First-principles data

r2SCAN predicts that an H atom (neighbours Zn at 1.75 Å (which has 2 O), In at 1.80 Å (5 O); nearest O at 2.67 and 2.70 Å) at an O vacancy holding one H (charge -1; as H on metal; the missing O was bonded to 2 In, 1 Ga and 1 Zn; nearest metals Zn at 1.6 Å, In at 2.0 Å, In at 2.7 Å, Ga at 3.3 Å and Zn at 3.4 Å) in low-density amorphous structure of InGaZnO4 at 5.53 grams per cubic centimetre (remark: such values missed their lab check, which had only other elements; a learned potential made the glass; metals trap two of the electrons, and in HSE06 such forms are almost never as stable as charge +1; includes a lasting rearrangement of the glass) has a ²H C_Q of 0.059 MHz and a ηQ of 0.34.